Calculated properties

Within LAK on r²SCAN geometries, a Zn atom (with a share of the trapped electrons; neighbours O at 1.89, 1.89 and 1.93 Å; nearest metal Zn at 2.85 Å; 2.54 Å from the defect) at an O vacancy (charge 0; the missing O was bonded to 1 In and 3 Zn; nearest metals Zn at 1.5 Å, In at 1.9 Å, Zn at 2.3 Å, Zn at 2.5 Å and Zn at 3.7 Å) in a-InGaZnO (In:Ga:Zn = 2:1:2) (remark: such values missed their lab check; a learned potential made the glass) is found to have a quadrupole coupling C_Q of ⁶⁷Zn of 49.5 MHz and a field-gradient asymmetry η of 0.34.